First-principles data

When As$_4$La$_3$Y (Cmmm) is calculated with r2SCAN+rVV10, the reflectance dip wavelength is 510 nm and the reflectivity at the dip wavelength is 32 %. When CuZn6Ga2 (Immm) is calculated with r2SCAN, the reflectance dip wavelength is 520 nm and the reflectivity at the dip wavelength is 59 %. We ran r2SCAN on Pd$_3$Sb$_8$Zn (R$\bar{3}$) and found that its reflectance dip wavelength is 670 nm and its reflectivity at the dip wavelength is 59 %. When IrLa$_6$NRh$_2$ (R3) is calculated with r2SCAN, the reflectance dip wavelength is 460 nm and the reflectivity at the dip wavelength is 44 %. When BCaCo$_2$P (I4mm) is calculated with r2SCAN, the reflectance dip wavelength is 390 nm and the reflectivity at the dip wavelength is 33 %. We ran r2SCAN+rVV10 on SeTe (I4/m) and found that its reflectance dip wavelength is 700 nm and its reflectivity at the dip wavelength is 57 %. We ran r2SCAN on Ba$_3$Cu$_4$Si$_4$ (C2/m) and found that its reflectance dip wavelength is 440 nm and its reflectivity at the dip wavelength is 33 %. When BiO$_6$Rh$_3$ (Cmmm) is calculated with r2SCAN, the reflectance dip wavelength is 700 nm and the reflectivity at the dip wavelength is 24 %.